Calculated properties

We ran DFT-r2SCAN on cubic KGeI3 and found that its hole effective mass mh* harmonically averaged over directions is 0.038 m_e.